Simulation summary

r2SCAN run on Ni3PtFe2 (space group #123) finished: density of states within about 0.2 eV of the Fermi level = 0.932 states/eV per atom, spin polarisation near the Fermi level = -62.58 %, largest spin moment on one atom = 2.948 μB
PBEsol run on NiInF6 (space group #148), magnetic ordering: ferromagnetic finished: density of states within about 0.4 eV of the Fermi level = 0.338 states/eV per atom, spin polarisation near the Fermi level = 85.42 %, largest spin moment on one atom = 0.795 μB
HSE06 run on K4Na2SbBi (space group #187), ε_[1-100] = -1.2%, uniaxial finished: volume = 38.5 Å³/atom
PBEsol run on Cu3Zr5 (space group #123) finished: density of states within about 0.2 eV of the Fermi level = 0.790 states/eV per atom, shear modulus (Hill average) = 43.51 GPa, Young's modulus (Hill average) = 116.5 GPa, elastic constant C11 = 170.7 GPa, elastic constant C12 = 86.13 GPa, elastic constant C13 = 103.6 GPa
rev-vdW-DF2 run on Sn2CuLu (space group #129) (remark: doubtful) finished: density of states within about 0.2 eV of the Fermi level = 0.375 states/eV per atom
HSE06 run on KAlSe2 (space group I4/mcm) finished: lattice constant a = 8.120 Å, lattice constant c = 6.436 Å, density = 3.507 g/cm³, mean distance to the nearest neighbour = 2.615 Å, shortest distance from K to its first shell of neighbours = 3.218 Å, longest distance from K to its first shell of neighbours = 3.461 Å
r²SCAN+D3(BJ) run on 1T-titanium diselenide, under 4 GPa pressure, initially 1T with octahedral coordination finished: density = 5.695 g/cm³, mean distance to the nearest neighbour = 2.521 Å, shortest distance from Ti to another atom = 2.521 Å [experiment: TiSe2 (hexagonal, P-3m1) at ambient pressure: density = 5.26 g/cm³]
LDA run on CaIn2PbCl6 (space group R3) (remark: doubtful) finished: electron effective mass = 1.29 m_e
HSE06 run on Hf7P3 (space group #186) finished: theoretical band gap = 0.00 eV
LDA run on MnCa2I6 (space group #162), at p = 2 GPa finished: largest spin moment on one atom = 4.149 μB, magnetocrystalline anisotropy (positive for an easy axis) = -0.015 meV/atom, magnetocrystalline anisotropy per volume (positive for an easy axis) = -0.073 MJ/m³, orbital moment of the most magnetic element = 0.043 μB
HSE06 run on Zn3Hg3CdSe7 (space group #160) finished: onset of strong absorption (10 per μm) = 2.345 eV, reflectance at 589 nm = 24.15 %, refractive index at 589 nm = 2.871, extinction coefficient at 589 nm = 0.395, refractive index at 193 nm = 2.266, extinction coefficient at 193 nm = 2.099
r2SCAN run on Cu4Y3Ge4 (space group #71), ε_[001] = +3%, uniaxial finished: volume = 17.8 Å³/atom
HSE06 run on Pt3Se (space group #63), at p = 12 GPa (remark: doubtful: it relaxed to a cell whose proportions differ from the given one's by over 8%) finished: theoretical band gap = 0.00 eV
N12 run on europium(III) fluoride (space group #176) finished: density of states within about 0.2 eV of the Fermi level = 1.926 states/eV per atom, spin polarisation near the Fermi level = 100 %, largest spin moment on one atom = 5.958 μB
r²SCAN+D3(BJ) run on nitrous oxide (space group #62), at p = 4 GPa finished: volume = 11.7 Å³/atom
r2SCAN run on PtAu2Cu4 (space group Cmmm) finished: formation energy = -0.06 eV/atom
PBEsol run on Y2WCo2 (space group Immm) finished: density of states within about 0.2 eV of the Fermi level = 0.873 states/eV per atom
mBJ run on RbCuMnTe2 (space group I-4m2), -2.4% uniaxial strain along [001] finished: magnetic moment = 1.00 μB/atom
r2SCAN run on CaRu2BSi2 (space group P4/mmm) finished: density = 5.724 g/cm³, mean distance to the nearest neighbour = 2.274 Å, lattice constant a = 4.112 Å, lattice constant c = 5.305 Å, mean distance from the Si site to its 5 nearest neighbours = 2.494 Å
PBEsol+DMFT run on Ag2NiY3 (space group #123) finished: theoretical band gap = 0.00 eV
PET-OMat-S (machine-learned potential) run on Ba3RhC3N3 (space group P63/m), -0.8% uniaxial strain along [11-20] finished: energy relative to the unstrained cell = 0.219 meV/atom, uniaxial stress, positive in tension = -0.475 GPa
SevenNet-0 (machine-learned potential) run on GdCaSeS (space group #99) (remark: not the ground state; without LO-TO splitting) finished: highest zone-center phonon = 248 cm-1
HSE06 run on GaAl4N5 (space group I4/m), -4.5% uniaxial strain along [100], other dimensions held finished: mean distance to the nearest neighbour = 1.944 Å, shortest distance from Al to its first shell of neighbours = 1.925 Å, longest distance from Al to its first shell of neighbours = 2.034 Å
AM05 run on BiPbAsO5 (space group #2) (remark: doubtful) finished: hole mass (harmonic mean over directions) = 1.534 m_e
rSCAN run on NiTi3S6 (space group #148) finished: density of states within about 0.2 eV of the Fermi level = 0.345 states/eV per atom
MS-PBEl run on Pt7Ni2 (space group P-31m), spins ferromagnetic (remark: doubtful: it includes the strain energy of another functional's geometry) finished: formation energy = -0.11 eV/atom
PET-OMat-S (machine-learned potential) run on MoZr2Ge2Si4 (space group #21) finished: volume = 16.2 Å³/atom
optPBE-vdW run on SnIn3Au8 (space group #160) finished: density of states within about 0.4 eV of the Fermi level = 0.455 states/eV per atom
PET-OMat-S (machine-learned potential) run on Zn2Cu4MnMg (space group #123) finished: shear modulus (Hill average) = 30.74 GPa, Young's modulus (Hill average) = 83.71 GPa, elastic constant C11 = 179.4 GPa, elastic constant C12 = 24.56 GPa, elastic constant C13 = 97.86 GPa, elastic constant C33 = 107.2 GPa
PET-OMat-S (machine-learned potential) run on SnFeLaPbO6 (space group #7) (remark: not the ground state) finished: bulk modulus = 148 GPa
LDA run on AlFeRuRe (space group #216), keeping the MnRuFeAl lattice finished: magnetic moment = 0.33 μB/atom
r2SCAN run on Au5Mn2 (space group #12), magnetic ordering: ferromagnetic finished: reflectance at 589 nm = 56.36 %, extinction coefficient at 589 nm = 3.010, extinction coefficient at 193 nm = 1.661